DFT-r2SCAN gives TiMoSi2 (C2/m) a ρ of 5.785 g/cm³, an average nearest-neighbor distance ⟨dNN⟩ of 2.536 Å, an a of 5.580 Å, a lattice constant b of 7.384 Å, a cell length c of 2.876 Å and a β (conventional cell) of 104.3 deg.

DFT-r2SCAN gives zinc-blende MgSe (F-43m) (+0.8% biaxial strain in the (001) plane) a ρ of 3.260 g/cm³, an average nearest-neighbor distance ⟨dNN⟩ of 2.576 Å, a minimum first-shell distance around Se of 2.576 Å, a maximum first-shell bond length around selenium of 2.576 Å and a perpendicular strain ε⊥ along the (001) normal of -1.114 %. When unstrained MgSe (cubic) is measured, the density is 4.2 g/cm³.

DFT-r2SCAN gives MgZrSiO5 (Cc) a ρ of 3.779 g/cm³, an average nearest-neighbor distance ⟨dNN⟩ of 1.764 Å, an a of 7.019 Å, a lattice constant b of 8.311 Å, a cell length c of 7.363 Å and a β (conventional cell) of 113.8 deg.

DFT-HSE06 predicts that I1 K2 O6 Y1 (No. 225) (+1% biaxial strain parallel to (001)) has a ρ of 4.599 g/cm³, an average nearest-neighbor distance ⟨dNN⟩ of 2.118 Å, a minimum first-shell distance around Y of 2.221 Å, a maximum first-shell bond length around yttrium of 2.270 Å and a perpendicular strain ε⊥ along the (001) normal of -0.410 %.

DFT-r2SCAN predicts that Ir2 La1 P2 Sr1 (No. 164) has a ρ of 8.759 g/cm³, an average nearest-neighbor distance ⟨dNN⟩ of 2.620 Å, an a of 4.035 Å, a cell length c of 9.048 Å and a mean distance between the iridium site and the 3 closest atoms of 2.336 Å.

DFT-r2SCAN predicts that Al2 Ga1 N3 (No. 44) has a ρ of 4.272 g/cm³, an average nearest-neighbor distance ⟨dNN⟩ of 1.897 Å, an a of 3.121 Å, a lattice constant b of 9.361 Å, a cell length c of 4.409 Å and a mean distance between the gallium site and the 4 closest atoms of 1.951 Å.

DFT-r2SCAN gives Na1 S2 Sn1 (No. 166) a ρ of 3.885 g/cm³, an average nearest-neighbor distance ⟨dNN⟩ of 2.766 Å, an a of 3.872 Å, a cell length c of 20.33 Å and a mean distance between the tin site and the 6 closest atoms of 2.726 Å. Experimentally, it has a = 3.69 Å.

DFT-r2SCAN predicts that zinc-blende SiGe (F-43m) (+1% biaxial strain in the (110) plane) has a ρ of 3.865 g/cm³, an average nearest-neighbor distance ⟨dNN⟩ of 2.407 Å, a minimum first-shell distance around Ge of 2.407 Å, a maximum first-shell bond length around germanium of 2.419 Å and a perpendicular strain ε⊥ along the (110) normal of -0.403 %.

DFT-r2SCAN gives Ba1 Mg1 Se3 Zn1 (No. 63) a ρ of 5.083 g/cm³, an average nearest-neighbor distance ⟨dNN⟩ of 2.640 Å, an a of 4.136 Å, a lattice constant b of 14.07 Å, a cell length c of 10.42 Å and an average nearest-neighbor distance around Mg (CN = 6) of 2.797 Å.

DFT-r2SCAN gives Cd1 In2 O4 (No. 111) a ρ of 5.524 g/cm³, an average nearest-neighbor distance ⟨dNN⟩ of 2.080 Å, an a of 4.863 Å, a cell length c of 5.162 Å and a mean distance between the indium site and the 4 closest atoms of 2.062 Å. In experiments on Cd1 In2 O4 (spinel, Fd-3m), the density is 6.92 g/cm³ (powder).

DFT-PBEsol gives Au2 Ba1 Bi2 (No. 11) a ρ of 11.26 g/cm³, an average nearest-neighbor distance ⟨dNN⟩ of 2.943 Å, an a of 5.070 Å, a lattice constant b of 4.843 Å, a cell length c of 11.40 Å and a β (conventional cell) of 91.67 deg.

DFT-r2SCAN gives Hf2 Ni1 Ru3 (No. 166) a ρ of 12.87 g/cm³, an average nearest-neighbor distance ⟨dNN⟩ of 2.653 Å, an a of 5.140 Å, a cell length c of 12.16 Å and a mean distance between the hafnium site and the 16 closest atoms of 3.013 Å.

DFT-r2SCAN predicts that Cs2 O6 Os1 Sr1 (No. 225) has a ρ of 6.296 g/cm³, an average nearest-neighbor distance ⟨dNN⟩ of 2.176 Å, an a of 8.771 Å and a mean distance between the cesium site and the 12 closest atoms of 3.119 Å.

DFT-PBEsol predicts that C1 Mo1 N3 Ti3 (No. 160) has a ρ of 6.382 g/cm³, an average nearest-neighbor distance ⟨dNN⟩ of 2.101 Å, an a of 2.992 Å, a cell length c of 29.57 Å and a mean distance between the molybdenum site and the 6 closest atoms of 2.166 Å.

DFT-PBEsol gives Br1 Cl3 Li4 (No. 38) a ρ of 2.013 g/cm³, an average nearest-neighbor distance ⟨dNN⟩ of 2.367 Å, an a of 3.992 Å, a lattice constant b of 9.279 Å, a cell length c of 9.533 Å and a mean distance between the lithium site and the 4 closest atoms of 2.398 Å.

DFT-r2SCAN predicts that Al3 As1 Ga1 N3 (No. 6) has a ρ of 4.196 g/cm³, an average nearest-neighbor distance ⟨dNN⟩ of 1.975 Å, an a of 5.795 Å, a lattice constant b of 3.307 Å, a cell length c of 5.860 Å and a β (conventional cell) of 109.4 deg.